Simulation summary

| formula | symmetry | lab value | theory | remark | result |
|---|---|---|---|---|---|
| C18H12N2O2Pt | P21/c | - | DFT-HSE06 | - | computed least direct gap 2.41 eV; computed band gap with spin-orbit coupling 2.23 eV; computed least direct gap with spin-orbit coupling 2.37 eV |
| CsAg2TiCl8 | P-1 | - | r²SCAN+rVV10 | - | band centre from the valence band top (filled shells, Cl 3p) -2.71 eV |
| LiTlZrSe3 | P21/m | - | r²SCAN+rVV10 shifted to the HSE06 gap | - | computed onset above band gap 0.34 eV; onset of direct absorption at 10 per μm 2.11 eV; direct absorption at 589 nm 9.4 per μm; efficiency of an ideal solar cell 0.5 μm thick by direct absorption 23.6 % |
| Y2CBi | R-3m | - | DFT-r2SCAN | - | field gradient Vzz (Y) 1.51 ×10²¹ V/m²; field gradient's asymmetry (Y) 0.00; field gradient Vzz (C) 0.38 ×10²¹ V/m²; field gradient's asymmetry (C) 0.00; field gradient Vzz (Bi) -79.3 ×10²¹ V/m²; field gradient's asymmetry (Bi) 0.00 |
| FePd2Pt3 | Cmmm | - | DFT-r2SCAN | - | magnetisation 0.67 T; spin polarisation at Fermi level -22 % |
| Na2LiB5P2O14 | P2_1/m | - | r²SCAN shifted to the HSE06 gap | - | refractive index at 589 nm (along b) 1.48; refractive index at 589 nm (at 23° from c) 1.51; refractive index at 589 nm (at 49° from a) 1.51 |
| Y2AgIn2 | P4/mbm | - | DFT-r2SCAN | - | resistivity times mean free path along worst axis 19.6 ×10⁻¹⁶ Ω m²; spin polarisation of current 0.0 % |
| Cs5Tl9 | P-62m | - | DFT-r2SCAN | - | computed band gap with spin-orbit coupling 0.00 eV |
| HoNi2B2C | I4/mmm | - | DFT-r2SCAN | - | energy of formation -0.58 eV per atom |
| ScPt9Al2 | P4/mmm | - | DFT-r2SCAN | metallic, and in good metals electrons carry most of the heat | bulk over shear modulus 2.49; longitudinal sound speed 4.63 km/s; transverse sound speed 2.36 km/s; mean sound speed 2.65 km/s; Debye temperature 319 K; minimum lattice thermal conductivity 0.85 W/(m K) |
| BaCaB12 | Fm-3m | - | DFT-r2SCAN | - | interband ε2 (0.5 eV) 0.00; interband ε2 (0.75 eV) 0.01; interband ε2 (1 eV) 0.01; interband ε2 (1.25 eV) 0.03; interband ε2 (1.5 eV) 0.06; interband ε2 (2 eV) 0.44 |
| RaPbSi2O6 | Cmcm | - | DFT-r2SCAN | - | volume 16.2 Å³ per atom |
| Hf3NbMn8 | P3m1 | - | DFT-r2SCAN | - | field gradient Vzz (Nb) -2.19 ×10²¹ V/m²; field gradient's asymmetry (Nb) 0.11; quadrupole coupling size (Nb) 16.9 MHz; highest NQR line (Nb) 2.82 MHz |
| Mg2Pd3Au | Cmmm | - | DFT-r2SCAN | - | plasma frequency 6.00 eV; rms Fermi velocity 9.49 ×10⁵ m/s; resistivity times mean free path 13.4 ×10⁻¹⁶ Ω m²; lowest plasma frequency 5.29 eV; highest plasma frequency 6.90 eV; resistivity times mean free path along best axis 10.7 ×10⁻¹⁶ Ω m² |
| Zr6AuZn5 | Immm | - | DFT-r2SCAN | - | electrons per atom (filled shells, Zr 4d) 3.4; band centre from the Fermi level (filled shells, Zr 4d) -1.74 eV; electrons per atom (filled shells, Au 5d) 9.5; band centre from the Fermi level (filled shells, Au 5d) -5.17 eV; electrons per atom (filled shells, Zn 3d) 9.9; band centre from the Fermi level (filled shells, Zn 3d) -7.30 eV |
| Nb4Ru5Al | P4/mmm | - | DFT-r2SCAN | - | resistivity times mean free path along worst axis 41.7 ×10⁻¹⁶ Ω m²; spin polarisation of current -5 % |
| LaAg3 | Cmcm | - | DFT-r2SCAN | - | electrons per atom (filled shells, La 5d) 2.3; band centre from the Fermi level (filled shells, La 5d) -2.27 eV; electrons per atom (filled shells, La 4f) 0.2; band centre from the Fermi level (filled shells, La 4f) -2.06 eV; electrons per atom (filled shells, Ag 4d) 9.8; band centre from the Fermi level (filled shells, Ag 4d) -5.07 eV |
| PdPt6In | P4/mmm | - | DFT-r2SCAN | - | unscreened plasma energy of free electrons 5.60 eV; least unscreened plasma energy over polarisations 5.34 eV; plasmonic quality −ε1/ε2 at 633 nm 0.70; sunlight absorbed by an opaque piece 27 %; daylight through a 10 nm film 21 %; width of hyperbolic range 0.00 eV |
| BaPdH4 | Cmcm | - | DFT-r2SCAN | - | states at the Fermi level per eV per atom of its element (Ba 5d) 0.42; states at the Fermi level per eV per atom of its element (Pd 4d) 0.51; states at the Fermi level per eV per atom of its element (H 1s) 0.12 |
| AgTaO3 | R-3c | - | DFT-HSE06 | - | computed band gap 3.41 eV |
| C4H4O2 | P2_1 | - | r²SCAN+rVV10 | - | energy above hull 358 meV/atom; cohesive energy 4.87 eV/atom; density 1.46 g/cm³ |
| B-Ta2O5 | - | Ta2O5 (phase not stated): shear modulus 58 GPa (effective C44 of textured sputtered film, surface acoustic waves), Young's modulus 117 GPa (solid (dense) thin film), Poisson's ratio 0.23 (deposited film); Ta2O5 (tantite): density 8.45 g/cm³ (calculated from X-ray cell) | DFT-r2SCAN | - | shear modulus 77.7 GPa; Young's modulus 197 GPa; Poisson ratio 0.26; density 8.75 g/cm³; hydrostatic bulk modulus 129 GPa; universal anisotropy index 1.0 |
| ordered LaAgGe0.5Si0.5 | P3m1 | - | DFT-r2SCAN | - | volume 23.9 Å³ per atom |
| KZr2F8 | C2/m | - | DFT-r2SCAN | - | elastic constant (C44) 34.1 GPa; elastic constant (C55) 45.4 GPa; elastic constant (C66) 30.4 GPa; elastic constant (C15) -7.2 GPa; elastic constant (C25) -18.8 GPa; elastic constant (C35) -28.3 GPa |